Formula & Case & Method & Remark & Result \\
\hline
interfacial diffusion of H along the Ti-terminated Ir(111)–TiN(111) coincidence boundary & 16:13 coincidence cell, rotation angle 13.9°, TiN strained by 0.8% and 0.8% & RPBE & the same calculation in r2SCAN missed its lab check; an idealized interface & barrier to interstitial diffusion of H along [-101] 0.43 eV; barrier to interstitial diffusion of H along [1-21] 0.43 eV \\
diffusion of H along the (10-13)[1-210] symmetric tilt GB in hcp Ru & - & r²SCAN & this method missed its lab check & barrier to interstitial diffusion of H along [1-210] 0.36 eV; barrier to interstitial diffusion of H along [30-3-2] 0.91 eV \\